First-principles data

When the point defect Bi_Sn in Sn2CSi [No. 115] (sublattice concentration 1/16) is calculated with LAK, the density of states N(E) averaged over approximately E_F ± 0.4 eV is 0.105 states/eV per atom.
We ran PBEsol on Ti2HfCN2 [No. 156] and found that its density of states N(E) averaged over approximately E_F ± 0.4 eV is 0.345 states/eV per atom.
When the point defect V_Te^{×} (site 3 of 5) in WMo3Se3Te5 [No. 6] (24-atom host supercell) is calculated with PBE, the density of states N(E) averaged over approximately E_F ± 0.4 eV is 0.408 states/eV per atom.
We ran LDA on the point defect Si_Ir^{×} in Ti3IrSi4 [No. 6] (32-atom host supercell) and found that its density of states N(E) averaged over approximately E_F ± 0.4 eV is 0.569 states/eV per atom.
We ran revTPSS on Cl substituting for N in rock-salt TiN [Fm-3m] (1 in 16) and found that its density of states N(E) averaged over approximately E_F ± 0.4 eV is 0.392 states/eV per atom.
When the point defect Zr_Ti in TiVSi4 [No. 5] (sublattice concentration 1/6) is calculated with LDA, the density of states N(E) averaged over approximately E_F ± 0.4 eV is 0.497 states/eV per atom.
We ran PBEsol on BaCaSb4 [Pm] and found that its density of states N(E) averaged over approximately E_F ± 0.4 eV is 0.297 states/eV per atom.
We ran PBE on the point defect V_Ti^{×} (site 1 of 2) in ZrTi2H3 [No. 40] (24-atom host supercell) and found that its density of states N(E) averaged over approximately E_F ± 0.4 eV is 0.662 states/eV per atom.